Calculated properties

wurtzite ZnO (P63mc) was studied in DFT (LDA) (remark: doubtful), where its mean electronic relative permittivity equals 5.337. Measurements on it find an electronic permittivity of 3.75 (wurtzite).
Within DFT-PBEsol, BeS2 (Cccm) (+4.5% biaxial strain in the (001) plane, other dimensions held) (remark: doubtful) is found to have a mean electronic relative permittivity of 8.298 and a long-wavelength refractive index (mean over directions) of 2.881.
In5AlP6 (P-4m2) (at 3 GPa) was studied in DFT-PBEsol (remark: doubtful), where its mean electronic relative permittivity equals 10.47 and its long-wavelength refractive index (mean over directions) equals 3.236.
Al$_2$AsSb (P$\bar{4}$m2) was studied in DFT-r2SCAN (remark: doubtful), where its mean electronic relative permittivity equals 9.403 and its long-wavelength refractive index (mean over directions) equals 3.067.
GaInP$_2$ (Pmn2$_1$) (biaxial ε$_∥$ = -0.75%, (001) plane) was studied in DFT-PBE (remark: doubtful), where its mean electronic relative permittivity equals 11.13 and its long-wavelength refractive index (mean over directions) equals 3.336.
zinc-blende aluminum arsenide (F$\bar{4}$3m) was studied in DFT-PBE, where its mean electronic relative permittivity equals 9.500, its long-wavelength refractive index (mean over directions) equals 3.082 and its birefringence (extraordinary less ordinary index) equals 0.000. Experimentally, it has an electronic permittivity of 8.16 (zincblende) and a refractive index of 3.1 (zincblende, 300 K).
Within DFT-PBE, wurtzite cadmium sulfide (remark: doubtful) is found to have a mean electronic relative permittivity of 6.107 and a long-wavelength refractive index (mean over directions) of 2.471. Experiment gives it an electronic permittivity of 5.27 (298 K) and a refractive index of 2.506 (greenockite, at 589 nm, anisotropic crystal).
Within DFT-PBE, Rb2TeI6 (Fm-3m) is found to have a mean electronic relative permittivity of 5.004, a long-wavelength refractive index (mean over directions) of 2.237 and a birefringence (extraordinary less ordinary index) of 0.000.